DFT results

At the r2SCAN, harmonic level, LiCuCO3 [Ibca] shows a min ω_opt(Γ) (r2SCAN, < 0 if imaginary) of 54 cm-1, a maximum Γ-point phonon frequency ω_max (r²SCAN, no non-analytic term correction) of 1529 cm-1, a min. cell-doubling phonon freq. (r2SCAN, imaginary as negative) of -85 cm-1, a largest imaginary phonon frequency (r2SCAN, given as negative, 0 if none) of -85 cm-1 and a highest phonon frequency calculated with r2SCAN of 1552 cm-1.
At the r2SCAN, harmonic level, Ho(SH)S [P21/m] shows a min ω_opt(Γ) (r2SCAN, < 0 if imaginary) of 72 cm-1, a maximum Γ-point phonon frequency ω_max (r²SCAN, no non-analytic term correction) of 2672 cm-1, a min. cell-doubling phonon freq. (r2SCAN, imaginary as negative) of 11 cm-1, a largest imaginary phonon frequency (r2SCAN, given as negative, 0 if none) of 0 cm-1, a highest phonon frequency calculated with r2SCAN of 2674 cm-1 and an average phonon frequency ⟨ω⟩ calculated with r2SCAN of 439 cm-1.
According to r2SCAN, harmonic, half-Heusler TiPdSn has a min ω_opt(Γ) (r2SCAN, < 0 if imaginary) of 191 cm-1, a maximum Γ-point phonon frequency ω_max (r²SCAN, no non-analytic term correction) of 218 cm-1, a min. cell-doubling phonon freq. (r2SCAN, imaginary as negative) of 86 cm-1, a largest imaginary phonon frequency (r2SCAN, given as negative, 0 if none) of 0 cm-1, a highest phonon frequency calculated with r2SCAN of 250 cm-1 and an average phonon frequency ⟨ω⟩ calculated with r2SCAN of 170 cm-1.
At the r2SCAN, harmonic level, Nd4ZnSe3 [I4/mmm] (element: Zn) shows a min ω_opt(Γ) (r2SCAN, < 0 if imaginary) of 74 cm-1, a maximum Γ-point phonon frequency ω_max (r²SCAN, no non-analytic term correction) of 176 cm-1, a min. cell-doubling phonon freq. (r2SCAN, imaginary as negative) of 48 cm-1, a largest imaginary phonon frequency (r2SCAN, given as negative, 0 if none) of 0 cm-1, a highest phonon frequency calculated with r2SCAN of 176 cm-1 and an average phonon frequency ⟨ω⟩ calculated with r2SCAN of 124 cm-1.
According to r2SCAN, harmonic, K3AlO3 [C2/m] has a min ω_opt(Γ) (r2SCAN, < 0 if imaginary) of 67 cm-1, a maximum Γ-point phonon frequency ω_max (r²SCAN, no non-analytic term correction) of 760 cm-1, a min. cell-doubling phonon freq. (r2SCAN, imaginary as negative) of -14 cm-1 and a highest phonon frequency calculated with r2SCAN of 810 cm-1.
At the r2SCAN, harmonic level, Sc2TcGe2 [P4/mbm] (element: Tc, at: Z) shows a min ω_opt(Γ) (r2SCAN, < 0 if imaginary) of 64 cm-1, a maximum Γ-point phonon frequency ω_max (r²SCAN, no non-analytic term correction) of 323 cm-1, a min. cell-doubling phonon freq. (r2SCAN, imaginary as negative) of 39 cm-1, a largest imaginary phonon frequency (r2SCAN, given as negative, 0 if none) of 0 cm-1, a highest phonon frequency calculated with r2SCAN of 323 cm-1 and an average phonon frequency ⟨ω⟩ calculated with r2SCAN of 192 cm-1.
At the r2SCAN+rVV10, harmonic level, Ba2GaPbN [P21/m] shows a min ω_opt(Γ) (r2SCAN, < 0 if imaginary) of 44 cm-1, a maximum Γ-point phonon frequency ω_max (r²SCAN, no non-analytic term correction) of 612 cm-1, a min. cell-doubling phonon freq. (r2SCAN, imaginary as negative) of 27 cm-1, a largest imaginary phonon frequency (r2SCAN, given as negative, 0 if none) of 0 cm-1, a highest phonon frequency calculated with r2SCAN of 622 cm-1 and an average phonon frequency ⟨ω⟩ calculated with r2SCAN of 144 cm-1.
According to r2SCAN, harmonic, HfIr2Zn [Fm-3m] has a min ω_opt(Γ) (r2SCAN, < 0 if imaginary) of 158 cm-1, a maximum Γ-point phonon frequency ω_max (r²SCAN, no non-analytic term correction) of 177 cm-1, a min. cell-doubling phonon freq. (r2SCAN, imaginary as negative) of 78 cm-1, a largest imaginary phonon frequency (r2SCAN, given as negative, 0 if none) of 0 cm-1, a highest phonon frequency calculated with r2SCAN of 219 cm-1 and an average phonon frequency ⟨ω⟩ calculated with r2SCAN of 144 cm-1.
According to r2SCAN, harmonic, Na8Si7O18 [R-3m] has a min ω_opt(Γ) (r2SCAN, < 0 if imaginary) of 70 cm-1, a maximum Γ-point phonon frequency ω_max (r²SCAN, no non-analytic term correction) of 1122 cm-1, a min. cell-doubling phonon freq. (r2SCAN, imaginary as negative) of -68 cm-1, a largest imaginary phonon frequency (r2SCAN, given as negative, 0 if none) of -68 cm-1 and a highest phonon frequency calculated with r2SCAN of 1181 cm-1.
At the r2SCAN, harmonic level, Zr6C5 [C2/m] (element: C) shows a min ω_opt(Γ) (r2SCAN, < 0 if imaginary) of 179 cm-1, a maximum Γ-point phonon frequency ω_max (r²SCAN, no non-analytic term correction) of 640 cm-1, a min. cell-doubling phonon freq. (r2SCAN, imaginary as negative) of 113 cm-1, a largest imaginary phonon frequency (r2SCAN, given as negative, 0 if none) of 0 cm-1, a highest phonon frequency calculated with r2SCAN of 640 cm-1 and an average phonon frequency ⟨ω⟩ calculated with r2SCAN of 351 cm-1.
At the r2SCAN, harmonic level, ScNbSb [I4/mmm] shows a min ω_opt(Γ) (r2SCAN, < 0 if imaginary) of 99 cm-1, a maximum Γ-point phonon frequency ω_max (r²SCAN, no non-analytic term correction) of 250 cm-1, a min. cell-doubling phonon freq. (r2SCAN, imaginary as negative) of -24 cm-1, a largest imaginary phonon frequency (r2SCAN, given as negative, 0 if none) of -24 cm-1 and a highest phonon frequency calculated with r2SCAN of 250 cm-1.
According to r2SCAN, harmonic, Ti3GaC2 MAX phase (element: Ga) has a min ω_opt(Γ) (r2SCAN, < 0 if imaginary) of 77 cm-1, a maximum Γ-point phonon frequency ω_max (r²SCAN, no non-analytic term correction) of 671 cm-1, a min. cell-doubling phonon freq. (r2SCAN, imaginary as negative) of 44 cm-1, a largest imaginary phonon frequency (r2SCAN, given as negative, 0 if none) of 0 cm-1, a highest phonon frequency calculated with r2SCAN of 705 cm-1 and an average phonon frequency ⟨ω⟩ calculated with r2SCAN of 371 cm-1.
According to r2SCAN, harmonic, YAgSb2 [P4/nmm] has a min ω_opt(Γ) (r2SCAN, < 0 if imaginary) of 55 cm-1, a maximum Γ-point phonon frequency ω_max (r²SCAN, no non-analytic term correction) of 156 cm-1, a min. cell-doubling phonon freq. (r2SCAN, imaginary as negative) of 30 cm-1, a largest imaginary phonon frequency (r2SCAN, given as negative, 0 if none) of 0 cm-1, a highest phonon frequency calculated with r2SCAN of 161 cm-1 and an average phonon frequency ⟨ω⟩ calculated with r2SCAN of 106 cm-1.
At the r2SCAN+rVV10, harmonic level, Ti2Ge [P-62m] shows a min ω_opt(Γ) (r2SCAN, < 0 if imaginary) of 124 cm-1, a maximum Γ-point phonon frequency ω_max (r²SCAN, no non-analytic term correction) of 338 cm-1, a min. cell-doubling phonon freq. (r2SCAN, imaginary as negative) of 93 cm-1, a largest imaginary phonon frequency (r2SCAN, given as negative, 0 if none) of 0 cm-1, a highest phonon frequency calculated with r2SCAN of 373 cm-1 and an average phonon frequency ⟨ω⟩ calculated with r2SCAN of 223 cm-1.
According to r2SCAN, harmonic, Ba3Hf2O7 [I4/mmm] has a min ω_opt(Γ) (r2SCAN, < 0 if imaginary) of 64 cm-1, a maximum Γ-point phonon frequency ω_max (r²SCAN, no non-analytic term correction) of 673 cm-1, a min. cell-doubling phonon freq. (r2SCAN, imaginary as negative) of 33 cm-1, a largest imaginary phonon frequency (r2SCAN, given as negative, 0 if none) of 0 cm-1, a highest phonon frequency calculated with r2SCAN of 798 cm-1 and an average phonon frequency ⟨ω⟩ calculated with r2SCAN of 264 cm-1.
At the r2SCAN, harmonic level, Mn2Ir [Cmmm] shows a min ω_opt(Γ) (r2SCAN, < 0 if imaginary) of 119 cm-1, a maximum Γ-point phonon frequency ω_max (r²SCAN, no non-analytic term correction) of 267 cm-1, a min. cell-doubling phonon freq. (r2SCAN, imaginary as negative) of 70 cm-1, a largest imaginary phonon frequency (r2SCAN, given as negative, 0 if none) of 0 cm-1, a highest phonon frequency calculated with r2SCAN of 291 cm-1 and an average phonon frequency ⟨ω⟩ calculated with r2SCAN of 182 cm-1.